DFT results

harmonic transition-state theory on optB88-vdW//rev-vdW-DF2 predicts that the reaction between adsorbed cyclo[C(C(CH2)(CH3))CHCHC(CH3)(O)CHCH] and adsorbed O that yields adsorbed cyclo[C(C(CH)(CH3))CHCHC(CH3)(O)CHCH] and OH on Ru(10-11) (remark: the same calculation in rev-vdW-DF2 missed its lab check on barriers) has a log10 of the forward rate constant in s⁻¹ (200 °C, per site at unit coverages) of -2.6, a log10 of the forward rate constant in s⁻¹ (300 °C, per site at unit coverages) of 0.2, a log10 of the forward rate constant in s⁻¹ (400 °C, per site at unit coverages) of 2.2 and a log10 of the backward rate constant in s⁻¹ (300 °C, per site at unit coverages) of 4.7. harmonic transition-state theory on optB88-vdW//rev-vdW-DF2 gives the reaction MoCp(CO)2(NO)* → MoCp(CO)(NO)* + CO* on Mo(110) precovered with 11.4 H per nm² (1.75 nm² cell) (remark: the same calculation in rev-vdW-DF2 missed its lab check on clean surfaces' barriers; an adsorbed state may be short-lived; the barrier may be too high, as the path starts above the reactants' lowest state; may be too fast, as any rise to the separated fragments isn't counted) a log10 of the forward rate constant in s⁻¹ (200 °C) of 0.9, a log10 of the forward rate constant in s⁻¹ (300 °C) of 3.0 and a log10 of the forward rate constant in s⁻¹ (400 °C) of 4.5.